Calculated properties

Compound  Space group  Case  measured  Functional  Remark  Electron affinity [eV]
(11-20) wurtzite cadmium telluride surface  P63mc, No. 186  film thickness 11.5 Å  CdTe (cubic, F-43m): electron affinity 4.28 eV  PBE+D3(BJ)  -  3.80
(10-10) ordered Mg0.5Zn0.5O surface  R-3m, No. 166  film thickness 4.4 Å  -  PBE  -  3.22
Sc2O3  P-3m1  (11-20) surface, 10.1 Å film  -  PBEsol  -  1.81
FeAsS  P21/c  (010) surface, 14.0 Å film  -  PBE  doubtful  4.65
chromium thiophosphate (CrPS4)  C2/m, No. 12  atomically thin sheet, 1 ML  -  HSE06  -  4.42
CrCl3  -  sheet  -  RPBE  -  4.98
(11-20) GaAl4As3Sb2 surface  R3m, No. 160  film thickness 6.2 Å  -  HSE06  -  4.75
(010) In3Ga2P3As2 surface  Imm2, No. 44  film thickness 6.1 Å  -  PBE0  -  4.42
ZnSnI5Br  -  atomically thin sheet  -  HSE06@PBE  doubtful  4.94
SrCaTi2O6  I-42m  (100) surface, 5.4 Å film  -  HSE06  -  1.68
(11-20) Si2CGe surface  P3m1, No. 156  film thickness 6.9 Å  -  PBEsol  -  4.50
(001) MgZr2O5 surface  Cmcm, No. 63  film thickness 10.4 Å  -  PBE  -  1.51
(0001) corundum-type indium(III) oxide surface  -  film thickness 7.3 Å  In2O3 (Ia-3): electron affinity 4.5 eV  HSE06@PBE  -  4.90
(11-20) AgCuCl2 surface  P3m1, No. 156  film thickness 7.9 Å  -  PBE  -  4.08
SnPtS4  P2/m, No. 10  atomically thin sheet, number of layers: 4  -  LDA  -  5.21
(11-20) 2H-cuprous aluminate surface  -  film thickness 7.2 Å  -  optB88-vdW  -  3.49
(100) ordered InP0.6Sb0.4 surface  I-4m2, No. 119  film thickness 8.7 Å  -  PBE+D3  -  3.76
PtSeTe  P3m1  (11-20) surface, 3.9 Å film  -  PBE  -  3.97
ZrPtS2Se2  Pm, No. 6  atomically thin sheet, number of layers: 2  -  HSE06@PBE  doubtful  5.27
Ga3Al2P5  R3m  (11-20) surface, 7.7 Å film  -  PBEsol  -  4.36
PbSnSSe  R3m  (11-20) surface, 4.2 Å film  -  PBEsol  -  3.41
GaAl4As5  I-4  (100) surface, 4.5 Å film  -  PBE+D3  -  4.56
lead(II) bromide (PbBr2)  P-3m1, No. 164  atomically thin sheet, number of layers: 2  -  PBE0@PBE  -  3.68
(001) cotunnite-type strontium hydride surface  -  film thickness 10.8 Å  -  HSE06@PBE  -  1.03